HSE12s predicts that the Sr-Mg-Pd-Sn compound SrMgPd4Sn2 in R-3m has a theoretical VBM–CBM gap of 0.00 eV. SevenNet-l3i5 (machine-learned potential) predicts that the (10-10) surface of Nb-W-Mo compound Nb4W3Mo2 in P-3m1 (7.8 Å film) has a surface energy per unit area of 3.00 J/m^2. rev-vdW-DF2 gives a Sn_P center (site 1 of 2) in alpha-P3N5 in C2/c (1 in 12) (remark: doubtful: the moment doesn't fit the electron count, so bands are partly filled on this k-mesh) a total spin moment ms of the cell of 0.874 μ_B and a maximum local spin moment of 0.156 μ_B. HSE06 predicts that an O_i^{0} center in VNbO4 (vanadium niobium oxide) in Pmma (24-atom cell) (remark: doubtful: the result may owe much to the strain of another method's geometry) has a density of states within about 0.4 eV of the Fermi energy of 0.107 states/eV per atom, a spin polarization P close to the Fermi level of 71.00 %, a total spin moment ms of the cell of 5.994 μ_B and a maximum local spin moment of 1.270 μ_B. r2SCAN+SOC gives the Mn-Re-Ir compound MnReIr8 in P4/m a magnetic moment per atom of 0.34 μB/atom. HSE06 gives an O_i^{0} center in Cd2HgZn3Se6 (cadmium mercury zinc selenide) in P3m1 (36-atom cell, from the pure elements) (remark: doubtful: it includes the strain energy of another functional's geometry) a defect formation enthalpy ΔHf of 0.01 eV. HSE06 predicts that a V_S^{0} center (site 1 of 2) in Zn7S3Te4 in Imm2 (28-atom cell) has a theoretical widest band gap in the vicinity of the Fermi level of 1.513 eV and a theoretical gap between the highest occupied and lowest unoccupied levels of 1.513 eV. r2SCAN gives Al substituting for Bi (next to 3 S) in Bi3Te2S in P-3m1 (1 in 18) (remark: doubtful: it includes the strain energy of another functional's geometry) an energy of substitution of -0.96 eV.